reaction HOCO(g) + e⁻ → CO2⁺(g) + H⁻(g) + e⁻, parent molecule: hydroxyformyl radical by r2SCAN-D4//ωB97X-D3(BJ) (remark: not checked against measurements) => thermochemical threshold energy at 0 K 12.87 eV
amorphous In-Ga oxide (In:Ga = 3:1), Ga atom (with a share of the trapped electrons; neighbours O at 1.85, 1.87 and 1.97 Å; nearest metal Ga at 2.97 Å; 1.62 Å from the defect) at an O vacancy (charge 0; the missing O was bonded to 2 In and 1 Ga; nearest metals Ga at 1.6 Å, In at 2.0 Å, In at 2.2 Å, Ga at 3.0 Å and In at 3.5 Å) by DFT (r2SCAN) (remark: such values missed their lab check; a learned potential made the glass) => quadrupole coupling C_Q of ⁷¹Ga 15.2 MHz, field-gradient asymmetry η 0.50